BaCrF7 (space group P21/c) | r²SCAN (remark: the magnetic order is undecided) | total magnetic moment per atom: 0.11 μ_B/atom
As3 Ca2 Ge2 P1 (space group #5) | r²SCAN | total magnetic moment per atom: 0.00 μ_B/atom
O5 Sc2 Ti1 (space group #38) | r²SCAN | total magnetic moment per atom: 0.00 μ_B/atom
F1 Mg5 O12 P3 (space group #176) | r²SCAN | total magnetic moment per atom: 0.00 μ_B/atom